Calculated properties

Compound & Case & Method & Remark & Result \\
\hline
lutetium-doped Hf$_{0.5}$Zr$_{0.5}$O$_{2}$ in the polar Pca2_1 phase, Lu on 6.25% of cation sites with compensating V_O on 1.56% of O sites & no applied stress, one quasirandom Hf$_{15}$Zr$_{15}$Lu$_{2}$O$_{63}$ supercell, single-domain homogeneous reversal, Pbcm-mediated, O crossing from one side of the cation planes to the other & r2SCAN+rVV10 & this method missed its lab check; real films switch at far lower fields & theoretical intrinsic coercivity from the steepest slope of the polarization-reversal path, forward 17.6 MV/cm; backward-switching intrinsic E$_{c}$, from the steepest gradient of the energy–polarization path 15.9 MV/cm \\
W(CO)$_{6}$ on low-cristobalite SiO$_{2}$(101) with OSiMe3 and OH densities of 2.4 and 2.4 per nm², respectively & molecularly adsorbed at 0.61 per nm² & r2SCAN+rVV10 & not checked against measurements; one of several forms of this termination & adsorption energy, defined as E(adsorbate/surface) − E(surface) − E(free adsorbate) -0.51 eV \\